Calculated properties

Cr at the Σ9 (221)[1-10] symmetric tilt grain boundary in bcc Mo, one solute atom per 0.89 nm² by PBEsol (remark: the same calculation in r2SCAN missed its lab check) → minimum segregation energy over all sites, relative to a substitutional site in bulk Mo (negative if bound) -0.92 eV